[r²SCAN+rVV10] amorphous Si3N4 with 4.3 NH2 and 4.3 NH per nm², RuO4 adsorbed on a full inhibitor layer of butyltrihydroxysilane (bound by Si(nBu)(OH)3 + NH2* → SiC4H11O3* + NH3; 3.4 per nm²), less one molecule per cell,, 1.16 nm² cell (remark: not checked against measurements; one patch of a glass that a learned potential made; the reference layer relaxed to a lower form; the slab has a lower form): E_ads of the molecule (negative = bound) = -0.84 eV
[r²SCAN+rVV10] free-standing (110) slab of monoclinic (P21/c) HfO2 with 8 cation layers, H2O adsorbed on both faces, 1 per 38 Å² on each (remark: the same calculation in HSE06 missed its lab check; sensitive to the arrangement of H; the k-mesh can miss a band edge): average bulk-referenced IP of the two surfaces = 6.92 eV
[DFT (r2SCAN)] Al [Fm-3m], Zn on Al's site (remark: the same calculation in PBEsol missed its lab check): Ω_rel = -1.2 Å^3, rate of change of formation energy with (111) in-plane biaxial tensile strain = 8 meV/%, dE_f/dε (uniaxial stress ∥ [100], tensile ε > 0) = 2 meV/%
[PBEsol on HSE06 geometries] GaInO4Zn [P2/m, monoclinic], H–vacancy complex (H_i–V_Ga), Ga and Zn ordered in rows, charge -1, spin 1/2, about C1 symmetry, nucleus: Ga with 5 O at 1.86 to 2.18 Å, 1.89 Å from the atom with the most spin (remark: this charge is never the stable one; the isotropic part lacks core polarization): Fermi contact term for ⁶⁹Ga = -68.1 MHz, ⁶⁹Ga anisotropic hyperfine parameter b (A∥ = a + 2b) = -0.46 MHz
[scalar-relativistic Hartree-Fock] Pd + Bi system (two neutral atoms in free space), vs. E_cm, classical scattering on the repulsive part of V(r), lowest state found (remark: not checked against measurements): elastic momentum-transfer cross section Q_m at 100 eV = 5.84 Å², elastic momentum-transfer cross section Q_m at 300 eV = 3.86 Å², elastic momentum-transfer cross section Q_m at 1000 eV = 2.21 Å², elastic momentum-transfer cross section Q_m at 3000 eV = 1.24 Å²
[r²SCAN+rVV10] clean TiN(100), reaction Mo(PhEt)2 → C16H19Mo* + H* (by C-H scission, on the surface's metal atoms; Mo(PhEt)2 = bis(ethylbenzene)molybdenum) at a full inhibitor layer of acetylacetone (enol) (bound by Hacac → C5H7O2* + ½ H2; 3.4 per nm²), less one molecule per cell,, lateral cell area: 1.78 nm² (remark: its electronic state is in doubt): TS bond length of the reacting C–H pair = 2.07 Å, TS bond length of the reacting H–Ti pair = 1.82 Å, TS bond length of the reacting C–Ti pair = 3.72 Å
[optB88-vdW//rev-vdW-DF2] Ru(cyclo[CH2CHCHCHCHCH])(CO)3 adsorbed on Ru(0001) precovered with 10.1 O per nm², simulation cell of 1.59 nm² in the surface plane (remark: the same calculation in rev-vdW-DF2 missed its lab check on clean surfaces): reaction energy to form it from solid ruthenium and gaseous CH4, H2O and H2 = 10.66 eV
[ωB97X-D3(BJ)] gaseous Ge2⁺, quartet, cation of: digermanium: ZPE correction = 0.019 eV, harmonic vibrational wavenumber = 299 1/cm
[DFT (PBEsol)] polar orthorhombic (Pca21) ZrO2 with Al on 6.25% of the cation sites and compensating vacancies on 1.56% of the O sites, (001) film at -2% biaxial strain, one quasi-random Zr30Al2O63 cell (remark: not checked against measurements): cell length a = 5.136 Å, b lattice parameter = 4.933 Å, c-axis length = 5.122 Å
[TASK on r²SCAN geometries] Ge-doped ZnO (P63mc, 6.25% of Zn sites substituted, 2.6×10²¹ cm⁻³), neutral dopants in a periodic supercell, undoped r2SCAN lattice parameters, without SOC (remark: not checked against measurements): doping-induced shift of the lowest VBM-derived level = -0.445 eV, spectral weight of the lowest VBM-derived level = 10 %, energy shift upon doping of the second-lowest component of the split valence band maximum = 0.180 eV, weight of the second-lowest split VBM level in the spectral function = 61 %
[DFT (r2SCAN)] TaN [P-6m2], cleavage on the (11-22) plane, WC-type structure (remark: this method missed its lab check; leaves out plastic flow and lattice trapping): minimum Griffith mode-I fracture toughness over crack-front directions = 2.08 MPa m^0.5, Griffith fracture toughness K_Ic (max. over crack front orientations) = 2.16 MPa m^0.5
[HSE06 on r²SCAN+rVV10 geometries] freestanding (001)-oriented Hf0.5Zr0.5O2 thin film 6 cation layers thick, cut from the ferroelectric orthorhombic Pca2_1 phase, polar axis c, Hf and Zr in alternate planes, with 1 × (O replaced by NH) on each face per 26 Å² cell, faces named by its polarization as cut (remark: not checked against measurements; the film left that phase as it relaxed, and what it became depends on the search; rough, as the bare film leaves this phase): total-energy change per substitution of NH for O on the bare film, with uptake of NH3 and release of H2O (negative when energetically favoured) = 0.922 eV
[transition-state theory on ωB97M-V//r²SCAN+rVV10] AlN(0001) with 3/4 ML NH2 and 1/4 ML NH3 on the top-layer Al atoms, reaction N-H* + Ru(chd)(CO)3 → N-Ru(CO)3(chd·H)* (with further changes of bonds; Ru(chd)(CO)3 = tricarbonyl(1,3-cyclohexadiene)ruthenium), lateral cell area 1.00 nm², under 10 Pa of gas (remark: r2SCAN+rVV10 missed its lab check on sticking probabilities; the polar slab has an unscreened field; with estimated vibrations): log10 k_fwd (k_fwd in s⁻¹, adsorbed reactant) at 250 °C = -14.9
[DFT (PBEsol)] Pt monomer on Rh(100) (remark: the same calculation in r2SCAN+rVV10 missed its lab check on barriers): hopping diffusion barrier E_hop along the lowest-barrier direction = 1.044 eV, exchange diffusion barrier with a surface atom = 1.276 eV
[HSE06-D3(BJ)//r²SCAN+rVV10] H-terminated 4H-SiC(000-1), reaction H* → H(g) (desorption of a radical) at a surface C atom, 0.98 nm² slab cell (remark: not checked against measurements): ΔE_des = 4.46 eV
[DFT (r2SCAN)] amorphous InGaZnO_x (In/Ga/Zn molar ratio 1/1/2), O atom (bonded to 1 Ga and 3 Zn; 2.87 Å from the defect) at an O vacancy (charge 0; the missing O was bonded to 2 Ga and 1 Zn; nearest metals Ga at 1.4 Å, Ga at 1.4 Å, Zn at 2.1 Å, In at 3.1 Å and Zn at 3.2 Å) (remark: such values missed their lab check; a learned potential made the glass): NQCC C_Q for ¹⁷O = -2.60 MHz, quadrupolar asymmetry parameter η_Q = 0.60
[HSE06 ΔSCF on r²SCAN geometries] α-Al2O3 [R-3c], C on O's site next to C on O's site, charge -2, atom: C with 4 Al at 1.89 to 2.05 Å and 1 C at 1.90 Å, part of the defect (remark: such values missed their lab check): C 1s core-level binding energy shift relative to substitutional C on the Al site in charge state +1 = -12.13 eV
[ωB97X-D3(BJ)] gaseous P(CF3)⁻, doublet, anion of: (trifluoromethyl)phosphorus: P–C distance = 1.849 Å
[hybrid DFT (HSE06)] O-vacancy defect near the interface of an amorphous HfO2 film on amorphous In3GaZn2O8, 0.4 Å into the amorphous HfO2 from interface 1, at a site bonded to 2 Hf + 1 In + 1 Zn, Fermi level at the VBM of amorphous In3GaZn2O8, against O2 molecules (remark: one site in one model; includes a wider rearrangement of the stack; not converged with the cell's size; a lower structure may be missing; not checked against measurements): E_f (q = +2) = -0.32 eV
[LAK on r²SCAN geometries] Ga2O3 in the amorphous phase, Ga atom (bonded to 4 O; 3.82 Å from the defect) at an O vacancy holding two H (charge 0; as two H on metals; the missing O was bonded to 3 Ga; nearest metals Ga at 1.8 Å, Ga at 1.8 Å, Ga at 2.5 Å, Ga at 3.1 Å and Ga at 3.5 Å) (remark: such values missed their lab check; a learned potential made the glass): ⁷¹Ga C_Q = -17.1 MHz
[RPBE] phosphorus substituted for silicon at the coherent interface between C54-phase TiSi2(001) and oxygen-terminated alpha-quartz SiO2(0001), 0.59 nm² per solute atom, 1:1 coincidence of surface unit cells, 0.1° in-plane rotation, strain in SiO2 of -2.9% and -3.4%, a-axis shortest and c-axis longest (remark: the same calculation in r2SCAN missed its lab check; an idealized interface, with no sites tried inside the SiO2; the conductor would break within itself first; the fracture surfaces are metastable; the bare oxygen-rich face may have a lower form): ΔW_sep per solute atom (Rice-Wang), solute on the TiSi2 fracture surface, negative for embrittlement = -0.34 eV
[HSE06-D3//r²SCAN+rVV10] Hf(NEt2)4 adsorbed on amorphous SiO2 with 4.1 OH per nm², undissociated, 0.34 molecules/nm² (remark: the same calculation in r2SCAN+rVV10 missed its lab check; one small patch, and a learned potential made the glass; the surface is metastable, as it has a lower form; at best metastable, as a reacted form is lower in r2SCAN+rVV10): binding energy to the surface (negative if bound) = -1.35 eV
[r²SCAN-D4/SMD//B3LYP-D4 with no outer waters] aqueous conversion of [Bi(C3H4N2)(H2O)7]³⁺ (dodecahedral, singlet, ligand bound by 1 ring N, protonated at ring N) to [Bi(C3H4N2)(H2O)6]³⁺ (pentagonal bipyramidal, singlet, ligand bound by 1 ring N, protonated at ring N), balanced by liquid water; ligand, in any protonation state: imidazole (remark: not checked against measurements): ΔG⦵ at 25 °C = 9.3 kJ/mol
[ωB97M-V//r²SCAN+rVV10 with a CCSD(T) cluster correction] H-covered Si(001)-2×1, strained by −3.0% in its plane, reaction SiH4(g) + H* → SiH3* + H2(g) (exchange with a surface group; the molecule's Si atom gives one of its own H atoms to the leaving group, and takes the surface's) at a surface Si atom, 2.22 nm² cell (remark: not checked against measurements): ΔE_ads before reaction (negative if bound) = -0.18 eV, ΔE_rxn from the separated reactants to the separated products = -0.13 eV, energy change from separated reactants to products still adsorbed on the surface = -0.19 eV, E_des of the gaseous product = 0.06 eV